{"formula": "IrMn7 intermetallic", "sg": "#225", "case": "-1% uniaxial strain along [001]", "xc": "GGA-PBEsol", "remark": "doubtful", "spin polarisation near the Fermi level [%]": 6.57}
{"formula": "Sc5Co4Si (scandium cobalt silicide)", "sg": "#123", "xc": "vdW-DF-cx", "remark": "doubtful", "spin polarisation near the Fermi level [%]": 30.79}
{"formula": "KFeTa2O6 (potassium iron tantalum oxide)", "sg": "#225", "xc": "GGA-PBEsol", "remark": "not the ground state", "spin polarisation near the Fermi level [%]": -80.92, "shear modulus (Hill average) [GPa]": 96.66, "Young's modulus (Hill average) [GPa]": 251.8, "elastic constant C11 [GPa]": 462.5, "elastic constant C12 [GPa]": 87.58, "elastic constant C44 [GPa]": 59.96}
{"formula": "Fe2Lu2O3Se2", "sg": "#139", "case": "on the lattice of Pr2Fe2O3Se2", "xc": "GGA-PBEsol", "spin polarisation near the Fermi level [%]": -31.02, "largest spin moment on one atom [μB]": 2.963}
{"formula": "CsMnF6 (cesium manganese fluoride)", "sg": "#166", "xc": "r2SCAN meta-GGA", "spin polarisation near the Fermi level [%]": 100, "largest spin moment on one atom [μB]": 2.073}
{"formula": "Mn6CN2", "sg": "#162", "xc": "DFT-LDA", "spin polarisation near the Fermi level [%]": 16.45}
{"formula": "Hf3FeIr2", "sg": "P4/mmm", "case": "-2.4% biaxial strain in the (001) plane", "xc": "GGA-PBEsol", "spin polarisation near the Fermi level [%]": 8.94, "largest spin moment on one atom [μB]": 0.937, "energy relative to the unstrained cell [meV/atom]": 7.938, "mean in-plane stress, positive in tension [GPa]": 1.346}
{"formula": "CoAu7Si2", "sg": "I4/mmm", "xc": "r2SCAN meta-GGA", "remark": "doubtful: the run may have ended in a false, metastable or unconverged electronic or spin state", "spin polarisation near the Fermi level [%]": -65.40, "largest spin moment on one atom [μB]": 2.100}